formula; case; functional; remark; IAO partial charge on Si in the ground state [e]
SiO2 on Si(001) (model 2); "Si atom (bonded to 4 Si at 2.35 to 2.36 Å; 9.2 Å into the Si from the interface) in a stack"; DFT-HSE06; one small model of the interface; 0.00